Computed values

With GFN1-xTB (tight binding), we obtain for GeSi4Sn5 [No. 8] an alloy formation enthalpy from the Cm parent compounds SnGe and SnSi of -30.82 meV/atom.
Calculations on the Zn_As defect (next to 2 Hf and 4 La) in As5HfLa4 [No. 79] (1 in 15) with HISS yield a DOS near E_F (about ±0.4 eV) of 0.246 states/eV per atom.
Calculations on the (100) surface plane of AlBaSi2Zn [No. 119] (8.9 Å film) with GGA-PBEsol yield an electron work function of 3.50 eV.
With rev-vdW-DF2, we obtain for the Vac_Sn (q = 0) defect (site 2 of 2) in C2Ge2Si3Sn [No. 156] (48-atom cell, from the pure elements) (remark: doubtful: it includes the strain energy of another functional's geometry) a formation enthalpy of -0.52 eV.
With vdW-DF-C09, we obtain for H substituting for O (site 1 of 3) in Bi2SO6 [C2/c] (4.17% H) a calculated largest E_g near the Fermi energy of 2.062 eV and a calculated occupied-unoccupied gap of 0.410 eV.
With SevenNet-l3i5 (machine-learned potential), we obtain for the Zn_Ni defect (site 7 of 7) in GeIrNi7Si7 [No. 6] (1 in 14) a substitution energy of 1.12 eV.
With GGA-PBEsol, we obtain for Ag3AlGa2S6 [No. 82] a V/N of 20.8 Å^3/atom.
Calculations on the (11-20) surface plane of BeSe4Zn3 [No. 160] (3.9 Å film) with HISS yield an electron affinity (EA) of 2.80 eV.
With GGA-PBEsol, we obtain for AgW6 [No. 12] (remark: without LO-TO splitting) a highest phonon wavenumber at q = 0 (without LO–TO splitting) of 206 cm⁻¹.
With r²SCAN, we obtain for the (100) surface of BaGa2Ge2 [I4/mmm] (13.4 Å film) a surface energy σ of 0.51 J m⁻².
Calculations on the Vac_Pd (q = 0) defect in tetragonal OPd [No. 131] (32-atom cell, O-rich) with GGA-PBEsol yield a formation enthalpy of -0.12 eV.
Calculations on the Vac_Si (q = 0) defect (next to 2 Ge, 1 Si and 1 Sn) in Ge4Si5Sn3 [No. 1] (24-atom cell) with r²SCAN yield a DOS near E_F (about ±0.4 eV) of 0.182 states/eV per atom.
With r²SCAN, we obtain for the (11-20) surface of RbIrTe2 [R-3m] (6.2 Å film) a surface energy σ of 0.58 J m⁻².
With MS1, we obtain for the (11-20) surface of Ta2CN [P-6m2] (4.5 Å film) (remark: doubtful: it includes the strain energy of another functional's geometry) a surface energy σ of 2.94 J m⁻².
With HISS+SOC, we obtain for the (11-20) surface plane of AlGa2Ni2 [No. 164] (6.0 Å film) an electron work function of 4.82 eV.
Calculations on the (101) surface plane of FMnRaSb [No. 129] (8.2 Å film) with HSE03 (remark: not the ground state; doubtful: it includes the strain energy of another functional's geometry) yield a surface energy σ of 0.66 J m⁻².
With GGA-PBEsol, we obtain for Co3Si [No. 140] a V/N of 10.3 Å^3/atom.
Calculations on BaAl2Ga2O7 [P63/m] with r²SCAN yield a m_e* of 0.38 m₀.
Calculations on BaCaSe3Zn [No. 63] with SOGGA yield a calculated largest E_g near the Fermi energy of 1.742 eV and a calculated occupied-unoccupied gap of 1.742 eV.
With r²SCAN, we obtain for the Vac_Al (q = 0) defect (site 1 of 3) in Al6GaN8Y [No. 111] (32-atom cell) (remark: doubtful: the cell, or its vacuum, may be too small for this result) an average outward displacement of the defect's nearest neighbors of 0.591 Å and a largest displacement magnitude among host-lattice atoms of 0.999 Å.
With LDA, we obtain for the Cd_Sc defect in S3ScU [No. 63] (1 in 6) a DOS near E_F (about ±0.4 eV) of 1.423 states/eV per atom, a spin polarization around the Fermi energy of 80.28 %, a net spin magnetic moment per cell of 14.29 μ_B and a largest local magnetic moment (spin contribution) of 2.006 μ_B.
With LDA, we obtain for the (110) surface of V4Fe5Ga [P4/mmm] (4.0 Å film) (remark: doubtful) an electron work function of 4.61 eV.
Calculations on the (110) surface plane of AlCu2Ta [No. 123] (10.1 Å film) with r2SCAN+SOC yield a surface energy σ of 1.99 J m⁻².
Calculations on F3Y [No. 165] with AM05 (remark: doubtful: it includes the strain energy of another functional's geometry) yield an E_f of -4.19 eV atom⁻¹. Experimentally, F3Y (Pnma) has a formation enthalpy of -1718.4 kJ/mol, or -4.4525 eV/atom (298 K).
Calculations on Hf3N4Nb [No. 166] with rev-vdW-DF2 (remark: doubtful) yield a DOS near E_F (about ±0.4 eV) of 0.334 states/eV per atom.
With GGA-PBEsol, we obtain for the Vac_Ni (q = 0) defect in NiTa3 [No. 223] (32-atom cell) a DOS near E_F (about ±0.4 eV) of 1.001 states/eV per atom.
With GGA-PBEsol, we obtain for CuRu6Ta5 [No. 71] a lowest q = 0 optical phonon frequency ν_opt (minus sign if imaginary) of 73.20 cm⁻¹.
Calculations on SrAgBiSe3 [P21/m] with PET-MAD-S 1.6 (machine-learned potential) yield a V/N of 27.6 Å^3/atom.
With GGA-PBEsol, we obtain for AgInSe2 [No. 166] a DOS near E_F (about ±0.4 eV) of 0.356 states/eV per atom.
With PET-OMat-S (machine-learned potential), we obtain for Co7Nb2 [No. 12] (remark: doubtful) a K_0 of 187 GPa.
With GGA-PBEsol, we obtain for Cl2O4PbSb2Sn [No. 38] an E_f of -1.36 eV atom⁻¹.
With r2SCAN+SOC, we obtain for the (010) surface plane of In2IrLa [No. 63] (10.2 Å film) a DOS near E_F (about ±0.2 eV) of 0.589 states/eV per atom.